Within DFT (r2SCAN), Br substituting for As in gallium arsenide (GaAs) (q = +2) is found to have a displacement of Br from the lattice site of 0.00 Å.